Ca5Si2N6 (C2/m) / r²SCAN / rms vibrational amplitude of N in the a direction at 298 K: 0.080 Å / square root of the b-axis mean-square displacement of N at 298 K: 0.092 Å / rms displacement of N along c at 298 K: 0.078 Å
α-plumbic oxide, at T = 600 K / r²SCAN / 100 × F_cubic/F_harmonic at classical thermal displacements: 24 / 100 × τ_4ph⁻¹/τ_total⁻¹ for heat-carrying modes: 10 / tunnelling contribution as a percentage of thermal conductivity: 10
Cu2GeO3 (Imm2) / HSE06 + SOC / 900 K thermoelectric power (TEP) without doping: -644 μV K⁻¹
CdHg2S3 (Cmc2_1) / r²SCAN+rVV10 and r²SCAN (remark: signs depend on the cell's orientation) / piezoelectric matrix element d15 (strain-charge form): 27.0 pC/N / piezoelectric matrix element d24 (strain-charge form): 26.3 pC/N / piezoelectric matrix element d31 (strain-charge form): 8.6 pC/N / piezoelectric matrix element d32 (strain-charge form): 9.1 pC/N / piezoelectric matrix element d33 (strain-charge form): -16.4 pC/N